Computed values

When In3SeF7 in P3m1, no. 156 is calculated with r2SCAN+rVV10 shifted to the HSE06 gap, the refractive index in the long-wavelength limit is 1.60, the clamped-ion dielectric permittivity ε(∞) is 2.56, the refractive index at a wavelength of 589 nm is 1.63, the Δn (long-wavelength limit) is 0.003, the Δn at 589 nm is 0.009 and the Abbe's number is 25. We ran r2SCAN+rVV10 on the barium gallium oxide Ba12Ga3O4 in Im-3, no. 204 and found that its avg. Bader vol. (Ba) is 34.5 Å^3, its avg. Bader vol. (Ga) is 51.1 Å^3 and its avg. Bader vol. (O) is 16.7 Å^3.